{"compound": "Mo₅N₃(101̄2) surface", "space_group": "P6₃/mmc, no. 194", "method": "r2SCAN", "γ_surf [J/m²]": 2.67}
{"compound": "Ac₂O₃", "space_group": "P3̄m1, no. 164", "method": "HSE06", "calculated smallest direct band-gap energy Eg,dir [eV]": 5.21, "calculated SOC-corrected band gap [eV]": 4.80}
{"compound": "Ru3SeS5", "space_group": "P212121", "method": "r2SCAN", "net spin moment [μ_B/atom]": 0.00}
{"compound": "Fe₅Ge₂B", "space_group": "I4/mcm, no. 140", "method": "r2SCAN", "atomic volume [Å³ per atom]": 11.3}
{"compound": "Sr₇Nb₂O₁₂(100) surface", "space_group": "P2/c, no. 13", "method": "r2SCAN", "valence band maximum below the vacuum level [eV]": 4.16}
{"compound": "Pd₂PtGe₃", "space_group": "Pnma, no. 62", "method": "r2SCAN", "bulk elastic modulus [GPa]": 144}
{"compound": "Ni₃CuGe₄", "space_group": "Pm, no. 6", "method": "r2SCAN", "net spin moment [μ_B/atom]": 0.00}
{"compound": "LiCaLuMg3N4", "space_group": "Pc", "method": "r2SCAN", "density [g cm⁻³]": 4.74, "energy above the lowest-energy combination of other phases [meV/atom]": 46, "E_coh per atom [eV/atom]": 4.32}
{"compound": "NaBe₂AlO₄", "space_group": "R3̄m, no. 166", "method": "a fit to the RPA's screening (on r2SCAN's bands)", "screening parameter μ [Å⁻¹]": 1.49}
{"compound": "KHTe₂O₆F₂(001) surface", "space_group": "P1, no. 1", "method": "r2SCAN+rVV10", "remark": "may be polar", "γ_surf [J/m²]": 0.43}
{"compound": "MnTeO5", "space_group": "P21/c", "system": "element: O", "method": "r2SCAN+U", "energy to create one oxygen vacancy on a crystal facet [eV]": 0.72}
{"compound": "OsSbTe(100) surface", "space_group": "P2₁/c, no. 14", "method": "the study of a molecule's splitting in DFT (r2SCAN, on a path from the gas that only a learned potential relaxed)", "remark": "on (100)", "energy barrier for dissociating gaseous H₂ on the surface (r²SCAN) [eV]": 0}
{"compound": "ZnS", "space_group": "R3m", "system": "(01-15) surface", "method": "r2SCAN", "remark": "may be polar", "γ_surf [J/m²]": 1.05}
{"compound": "Y2Mo3O12", "space_group": "C2/c", "experiment": "Y2Mo3O12 (tetragonal, P-421m): density 4.79 g/cm³", "method": "HSE06", "calculated smallest direct band-gap energy Eg,dir [eV]": 4.73, "density [g cm⁻³]": 4.76, "energy above the lowest-energy combination of other phases [meV/atom]": 57}
{"compound": "TaIrPd₂", "space_group": "I4/mmm, no. 139", "method": "r2SCAN", "density [g cm⁻³]": 16.09, "energy above the lowest-energy combination of other phases [meV/atom]": 140, "E_coh per atom [eV/atom]": 6.25, "electronic density of states at the Fermi level N(EF) [per eV per atom]": 0.48}
{"compound": "NiPt₄Te₈", "space_group": "P3m1, no. 156", "method": "r2SCAN+rVV10", "calculated energy gap [eV]": 0.00}
{"compound": "Sc2PdSb2", "space_group": "R3m", "method": "r2SCAN+rVV10", "energy above the lowest-energy combination of other phases [meV/atom]": 41, "electronic density of states at the Fermi level N(EF) [per eV per atom]": 0.22}
{"compound": "AcPdTl(112̄1) surface", "space_group": "P6̄2m, no. 189", "method": "r2SCAN", "C adsorption energy (r2SCAN) [eV]": 3.34, "adsorption energy of CH₃ calculated with the r²SCAN functional [eV]": 0.37, "r2SCAN adsorption energy of C relative to that of CH₃ [eV]": 2.97}
{"compound": "K₂Sr₁₄Ge₃Te₉(010) surface", "space_group": "P2, no. 3", "method": "r2SCAN+rVV10", "remark": "may be polar", "γ_surf [J/m²]": 0.49}
{"compound": "La₆NiCu₂Ge₃(001) surface", "space_group": "P2₁/m, no. 11", "method": "r2SCAN", "Ead (intact N₂, r2SCAN) [eV]": -3.05}
{"compound": "Ni₃RhAs₄Se₄(010) surface", "space_group": "P1, no. 1", "method": "r2SCAN", "γ_surf [J/m²]": 0.59}
{"compound": "Ho₂MgGeO₆", "space_group": "Pca2₁, no. 29", "method": "HSE06", "static εr": 12.0}
{"compound": "InSbO₄(110) surface", "space_group": "I4₁md, no. 109", "method": "r2SCAN", "γ_surf [J/m²]": 1.19}
{"compound": "Ba₂Si₃O₈", "space_group": "P2₁/c, no. 14", "experiment": "formation enthalpy -1000.2 kcal/mol (298 K)", "method": "r2SCAN", "formation energy from the elements [eV/atom]": -3.20}